First-principles data

Within r2SCAN+rVV10, a Si atom (bonded to 4 Cl, and to N of the surface) of intact adsorbed SiCl4 on clean β-Si3N4(0001) surface (0.67 nm⁻² coverage) (remark: the surface is metastable, as it has a lower form; at best metastable, as a reacted form is lower) is found to have a length of the shortest silicon–chlorine bond of 2.09 Å, a largest bond length d(Si–Cl) of 2.28 Å, a Si–N bond length to the surface of 1.72 Å and a z − z(top heavy atom of the adsorbate-free surface) of 1.5 Å.